Simulation summary

Crystal, Space group, Case, Functional, Result
TiGeSi, "F222, No. 22", "zinc replacing germanium (Zn_Ge), 1 in 12", DFT-LDA, electronic DOS in a window of about ±0.4 eV centered on the Fermi energy 0.424 states/eV per atom
CaGaGe, "P6_3/mmc, No. 194", -, GGA-PBEsol, electronic DOS in a window of about ±0.4 eV centered on the Fermi energy 0.200 states/eV per atom
CoPtSi2, "Pmc2_1, No. 26", "gold replacing platinum (Au_Pt), 25% Au", r²SCAN, electronic DOS in a window of about ±0.4 eV centered on the Fermi energy 0.240 states/eV per atom
Pd2PbGe, Pmn21, -, GGA-PBE, electronic DOS in a window of about ±0.4 eV centered on the Fermi energy 0.312 states/eV per atom
TaWMo2N4, "P2/m, No. 10", "neutral vacancy on the tantalum sublattice (V_Ta), 32-atom cell", r²SCAN, electronic DOS in a window of about ±0.4 eV centered on the Fermi energy 0.417 states/eV per atom
BaEuSi4, "P-3m1, No. 164", "neutral vacancy on the barium sublattice (V_Ba), 24-atom cell", r²SCAN, electronic DOS in a window of about ±0.4 eV centered on the Fermi energy 0.689 states/eV per atom; spin polarisation in the vicinity of the Fermi level 48.93 %; largest local spin magnetic moment μ_spin 6.741 Bohr magnetons
HfN, "I4/mmm, No. 139", -, RPBE, electronic DOS in a window of about ±0.4 eV centered on the Fermi energy 0.307 states/eV per atom
NbW2S4Se2, "Cm, No. 8", -, PBE+D3(BJ), electronic DOS in a window of about ±0.4 eV centered on the Fermi energy 0.310 states/eV per atom